alpha-quartz silica (space group P3221, No. 154), +1.6% biaxial strain in the (0001) plane, other dimensions held by DFT-LDA => strain energy Es 1.285 meV atom⁻¹, average of the two in-plane principal stresses (tension taken as positive) 1.314 GPa
Ga8Te3Se3S2 (space group Pm), +6.75% shear strain between [100] and [010] by SevenNet-l3i5+D3(BJ) (machine-learned potential) => strain energy Es 6.813 meV atom⁻¹, shear stress 1.256 GPa
ordered Sn0.25Ge0.75 (space group P3m1, No. 156), +3% shear strain between [1-100] and [11-20] by GGA-PBEsol => strain energy Es 2.278 meV atom⁻¹, shear stress 0.977 GPa
WCrO6, sheet, +3% biaxial strain in its plane by PET-MAD-S 1.6 (machine-learned potential) => strain energy Es 12.23 meV atom⁻¹, avg. in-plane σ2D (tension > 0) 3.522 N/m
Ge2SiN4 (space group Cc), +1.5% biaxial strain in the (001) plane, other dimensions held by GGA-PBEsol (remark: doubtful) => strain energy Es 7.590 meV atom⁻¹
PbSnTe2 (space group Pmma, No. 51), +0.5% biaxial strain in the (001) plane by PET-OMat-S (machine-learned potential) => strain energy Es 0.270 meV atom⁻¹, average of the two in-plane principal stresses (tension taken as positive) 0.254 GPa
ScIn2AlO6 (space group R3, No. 146), +1.2% biaxial strain in the (0001) plane by GGA-PBEsol => strain energy Es 3.631 meV atom⁻¹, average of the two in-plane principal stresses (tension taken as positive) 4.414 GPa
orthorhombic PVO4 (space group Cmcm, No. 63), -2.25% biaxial strain in the (001) plane by PET-OMat-S (machine-learned potential) => strain energy Es 8.610 meV atom⁻¹, average of the two in-plane principal stresses (tension taken as positive) -5.479 GPa